Computed values

HSE06 run on an O vacancy near the interface of orthorhombic Hf0.5Zr0.5O2(100) on amorphous SiO2, 1.8 Å into the orthorhombic Hf0.5Zr0.5O2 from interface 1 (remark: one site in one model; this method missed its lab check) finished: (0/-2) charge transition level above the VBM of orthorhombic Hf0.5Zr0.5O2 = 5.14 eV